Compound & Symmetry & Functional & DD-r2SCANH minimum direct gap minus fundamental gap [eV] \\
\hline
defect chalcopyrite cadmium gallium telluride & I-4, no. 82 & DD-r²SCANH with spin-orbit coupling & 0.04 \\
KBiP2S6 & P21 & DD-r²SCANH with spin-orbit coupling & 0.20 \\
gamma-AsNaSe2 & - & DD-r²SCANH with spin-orbit coupling & 0.00 \\
NaCl-type thallium(I) bromide & - & DD-r²SCANH with spin-orbit coupling & 0.00 \\
Mg2Sb3(BF4)4F9 & P3 & DD-r²SCANH with spin-orbit coupling & 0.03 \\
GeO6Sn2Ti & R3m, no. 160 & DD-r²SCANH with spin-orbit coupling & 0.59 \\
GeN4SnZn2 & Pc, no. 7 & DD-r²SCANH with spin-orbit coupling & 0.00 \\
Be2GeS4 & I-4, no. 82 & DD-r²SCANH with spin-orbit coupling & 0.48 \\